Computed values

SrGa3Al4 (#123), silicon substitutional on aluminum (Si_Al), site fraction 1/16 by HSE (remark: doubtful) -> substitution energy 0.69 eV
SnTe3 (#123) by r²SCAN -> lattice constant a 4.502 Å, lattice constant c 6.401 Å